First-principles data

PBEsol ΔSCF on r²SCAN+rVV10 geometries predicts that a Mg atom (bonded to 4 O of the surface) of the adsorbed product of the step O-H* + O-Mg(C5H5)* → (O)2Mg* + CpH (earlier: MgCp2 binds at O-H and loses Cp as CpH) on a-SiO2 (4.1 OH/nm²) (0.69 nm⁻² coverage) (remark: its lab check passed, but had no case like this; one small patch, and a learned potential made the glass; the surface is metastable, as it has a lower form; its calibration, in a metal, may not carry over; the product may have lower forms) has a Mg 2p3/2 binding energy (referenced to the vacuum level of the adsorbate-free surface, calibrated to one measured line) of 57.69 eV. DD-RSH-CAM predicts that a Cr_i center in 3R-molybdenum disulphide (remark: a lower state may be missing; a less sure level; less sure for a partly filled d or f shell; this method missed its lab check) has a (+1/+2) charge transition level above the VBM of 0.52 eV and a (+1/+2) charge transition level below the CBM of 0.86 eV. r2SCAN meta-GGA predicts that polar orthorhombic (Pca21) HfO2 with Ca on 6.25% of the cation sites and compensating vacancies on 3.12% of the O sites (biaxially strained (-2%) (111) film, one Hf30Ca2O62 special quasi-random supercell, monodomain state, direction 1 the long axis and direction 3 the polar axis, with P measured from fluorite) (remark: not checked against measurements) has an effective d33 of a film clamped by its substrate, along the film normal of -4.31 pm/V. DD-PBE0 predicts that the chlorine-on-oxygen substitutional defect in amorphous indium-gallium-zinc oxide (In:Ga:Zn molar ratio of 3:2:1) (O site originally coordinated by Ga (1.82 Å), Zn (1.88 Å) and In (2.14 Å), E_F at the CBM, referenced to ½Cl2 and ½O2) (remark: a learned potential made the glass; not checked against measurements; one site in one model) has a formation energy in charge state +1 of 2.42 eV and a formation energy in charge state -1 of 3.70 eV.